DFT results

Calculations on ordered La$_2$Cu$_4$GeSb$_{0.5}$P$_{2.5}$ [#42] with MACE-MPA-0 (machine-learned potential) yield a Voigt–Reuss–Hill shear modulus of 40.05 GPa, a Hill-averaged Young's modulus of 104.6 GPa, a maximum zone-centre vibrational frequency of the computational cell of 298.3 cm^-1, an enthalpy of mixing ΔH$_{mix}$ from the P$\bar{4}$m2 end members La$_2$Cu$_4$GeSb$_3$ and La$_2$Cu$_4$GeP$_3$ of -0.523 meV per atom, a VRH Poisson's ratio of 0.306 and a polycrystalline longitudinal sound velocity of 4.553 km s⁻¹. With MACE-MPA-0 (machine-learned potential), we obtain for ScRhAs [#189] a Voigt–Reuss–Hill shear modulus of 61.60 GPa, a Hill-averaged Young's modulus of 162.6 GPa, an elastic modulus C$_{11}$ of 234.5 GPa, an elastic modulus C$_{12}$ of 110.1 GPa, an elastic modulus C$_{13}$ of 115.6 GPa and an elastic modulus C$_{33}$ of 201.5 GPa. Calculations on Ge$_3$C$_5$ [#8] with PET-OMAD-S+D3(BJ) (machine-learned potential) yield a Voigt–Reuss–Hill shear modulus of 151.8 GPa, a Hill-averaged Young's modulus of 366.1 GPa, a maximum zone-centre vibrational frequency of the computational cell of 896.1 cm^-1, a VRH Poisson's ratio of 0.206, a Vickers hardness H$_V$ from an empirical formula of 22.92 GPa and a polycrystalline longitudinal sound velocity of 8.478 km s⁻¹. Calculations on Sr2Ca4La [P3m1] with MACE-MPA-0 (machine-learned potential) yield a Voigt–Reuss–Hill shear modulus of 8.50 GPa, a Hill-averaged Young's modulus of 22.00 GPa, an elastic modulus C$_{11}$ of 32.21 GPa, an elastic modulus C$_{12}$ of 15.63 GPa, an elastic modulus C$_{13}$ of 6.73 GPa and an elastic modulus C$_{33}$ of 37.25 GPa. With MACE-MPA-0 (machine-learned potential), we obtain for NiCuAl$_3$ [#156] a Voigt–Reuss–Hill shear modulus of 77.48 GPa, a Hill-averaged Young's modulus of 194.0 GPa, an elastic modulus C$_{11}$ of 225.3 GPa, an elastic modulus C$_{12}$ of 82.68 GPa, an elastic modulus C$_{13}$ of 67.85 GPa and an elastic modulus C$_{33}$ of 288.3 GPa. With PET-MAD-S 1.6 (machine-learned potential), we obtain for RhAl3 [P63/mmc] a Voigt–Reuss–Hill shear modulus of 56.61 GPa, a Hill-averaged Young's modulus of 148.4 GPa, an elastic modulus C$_{11}$ of 221.1 GPa, an elastic modulus C$_{12}$ of 128.8 GPa, an elastic modulus C$_{13}$ of 51.97 GPa and an elastic modulus C$_{33}$ of 270.5 GPa. Calculations on HgGe$_2$S$_2$ [#166] with PET-OMAD-S (machine-learned potential) yield a Voigt–Reuss–Hill shear modulus of 13.29 GPa, a Hill-averaged Young's modulus of 33.31 GPa, an elastic modulus C$_{11}$ of 75.52 GPa, an elastic modulus C$_{12}$ of 21.67 GPa, an elastic modulus C$_{13}$ of 6.63 GPa and an elastic modulus C$_{33}$ of 22.15 GPa. With PET-MAD-S 1.6 (machine-learned potential), we obtain for CsBrF [#139] a Voigt–Reuss–Hill shear modulus of 7.66 GPa, a Hill-averaged Young's modulus of 20.43 GPa, a VRH Poisson's ratio of 0.333, a polycrystalline longitudinal sound velocity of 2.719 km s⁻¹, a transverse sound velocity v$_t$ of the polycrystalline aggregate of 1.361 km s⁻¹ and a Debye temperature from elastic constants of 144.7 K.